Simulation summary

w-boron nitride (P6$_{3}$mc, No. 186), (11$\bar{2}$0)-oriented surface, 10.2 Å film / HSE06@PBE / ionization energy: 7.61 eV
anti-Ruddlesden–Popper Ca$_{4}$Bi$_{2}$O, (100)-oriented surface, 9.4 Å film / HSE06@PBE / ionization energy: 3.27 eV